We ran DFT-PBEsol on AgPSe in Pnma and found that its DOS within ~0.4 eV of E_F is 0.166 states/eV per atom, its Hill-averaged shear modulus G_H is 16.30 GPa, its VRH-averaged elastic modulus E is 44.72 GPa, its Voigt-Reuss-Hill Poisson ratio ν_VRH is 0.372, its longitudinal wave speed c_L in a polycrystal is 3.818 km/s and its isotropic aggregate V_S is 1.724 km/s.

When NbRhCo4 in F-43m is calculated with DFT-HSE06, the DOS within ~0.4 eV of E_F is 0.479 states/eV per atom, the spin polarization near the Fermi level is -58.17 % and the maximum local spin moment is 2.160 μB.

We ran rMS-RPBEl on neutral antisite Mg on the Au sublattice in Mg3Pt2Au in P4/mmm (54-atom cell) and found that its DOS within ~0.4 eV of E_F is 0.251 states/eV per atom.

When a neutral La monovacancy (site 1 of 2) in MgLa2Y in I-4m2 (36-atom cell) is calculated with DFT-PBEsol, the DOS within ~0.4 eV of E_F is 1.453 states/eV per atom.

We ran DFT-PBEsol on a neutral Ru monovacancy in Ca2RuIr3Si4 in P-4m2 (40-atom cell) and found that its DOS within ~0.4 eV of E_F is 0.457 states/eV per atom.

When a Pd atom occupying a Mo lattice site in MoP2 in Cmc21 (1 in 12) is calculated with DFT-PBEsol, the DOS within ~0.4 eV of E_F is 0.223 states/eV per atom.

When a neutral Na monovacancy in NaZnSb in P4/nmm (under -1.5% of biaxial strain in the (001) plane, 24-atom cell) is calculated with TPSS, the DOS within ~0.4 eV of E_F is 0.176 states/eV per atom.

We ran r2SCAN+rVV10 on TaCo in Cmcm and found that its DOS within ~0.4 eV of E_F is 1.026 states/eV per atom.